Calculations on the Y–H complex (Y$_{Hf}$–H$_{i}$) in monoclinic HfO$_2$ (space group P2$_1$/c) (charge +1, spin 1/2, about C1 symmetry, nucleus: O with 3 Hf at 2.04 to 2.16 Å, 2.71 Å from the atom with the most spin) with r2SCAN on HSE06 geometries yield a nuclear quadrupole coupling constant of ¹⁷O of -1.62 MHz and an integrated spin magnetization in the atom's Voronoi volume of 0.099 electrons.

With r2SCAN on HSE06 geometries, we obtain for the Fe–Mg complex (Fe$_{Ga}$–Mg$_{Ga}$) in β-Ga$_2$O$_3$ (charge 0, spin 2, on the Ga site with 6 O at a mean 2.00 Å and the Ga site with 6 O at a mean 2.00 Å, about C1 symmetry, nucleus: O with 2 Ga at 1.87 to 1.99 Å and 1 Fe at 1.89 Å, 1.89 Å from the atom with the most spin) a nuclear quadrupole coupling constant of ¹⁷O of 5.01 MHz and an integrated spin magnetization in the atom's Voronoi volume of 0.077 electrons.